Simulation summary

## Al(CH2CHCH2)(C2H5)2 adsorbed on Al-terminated NiAl(100)
optB88-vdW//rev-vdW-DF2 results
remark: the same calculation in rev-vdW-DF2 missed its lab check on binding energies; some starts fell apart, so it may be short-lived
free energy of adsorption with harmonic vibrational contributions at 200 °C and 10 Pa: -1.40 eV
free energy of adsorption with harmonic vibrational contributions at 300 °C and 10 Pa: -1.08 eV
free energy of adsorption with harmonic vibrational contributions at 400 °C and 10 Pa: -0.76 eV

## CH₃I/MoSi₂(110) (tetragonal phase, Mo/Si-terminated)
rev-vdW-DF2 results
remark: this method missed its lab check on binding energies
free energy of adsorption with harmonic vibrational contributions at 200 °C and 10 Pa: 0.09 eV
free energy of adsorption with harmonic vibrational contributions at 300 °C and 10 Pa: 0.32 eV
free energy of adsorption with harmonic vibrational contributions at 400 °C and 10 Pa: 0.54 eV

## Al(C2H5)2(acac) adsorbed on Al/Cu-terminated θ-CuAl2(101), acac: acetylacetonate
r²SCAN+rVV10//rev-vdW-DF2 results
remark: the same calculation in rev-vdW-DF2 missed its lab check on binding energies
free energy of adsorption with harmonic vibrational contributions at 200 °C and 10 Pa: 0.20 eV
free energy of adsorption with harmonic vibrational contributions at 300 °C and 10 Pa: 0.53 eV
free energy of adsorption with harmonic vibrational contributions at 400 °C and 10 Pa: 0.86 eV

## H2O adsorbed on Al/Ru-terminated RuAl(110)
r²SCAN+rVV10//rev-vdW-DF2 results
remark: the same calculation in rev-vdW-DF2 missed its lab check on binding energies; the slab's lower magnetic state isn't used
free energy of adsorption with harmonic vibrational contributions at 200 °C and 10 Pa: 0.39 eV
free energy of adsorption with harmonic vibrational contributions at 300 °C and 10 Pa: 0.60 eV
free energy of adsorption with harmonic vibrational contributions at 400 °C and 10 Pa: 0.80 eV

## HiPr-amd adsorbed on Al/Cu-terminated η2-CuAl(001) (axes b < c < a), HiPr-amd: N,N'-diisopropylacetamidine
r²SCAN+rVV10//rev-vdW-DF2 results
remark: the same calculation in rev-vdW-DF2 missed its lab check on binding energies
free energy of adsorption with harmonic vibrational contributions at 200 °C and 10 Pa: -0.44 eV
free energy of adsorption with harmonic vibrational contributions at 300 °C and 10 Pa: -0.11 eV
free energy of adsorption with harmonic vibrational contributions at 400 °C and 10 Pa: 0.22 eV

## SiI₄ adsorbed on the Co/Si-terminated CoSi₂(110) surface
optB88-vdW//rev-vdW-DF2 results
remark: the same calculation in rev-vdW-DF2 missed its lab check on binding energies
free energy of adsorption with harmonic vibrational contributions at 200 °C and 10 Pa: -0.01 eV
free energy of adsorption with harmonic vibrational contributions at 300 °C and 10 Pa: 0.24 eV
free energy of adsorption with harmonic vibrational contributions at 400 °C and 10 Pa: 0.50 eV